Simulation summary

When ordered MoGe0.25Sn0.75 (P-6m2) is calculated with HISS+SOC, the V/N is 17.8 Å^3/atom.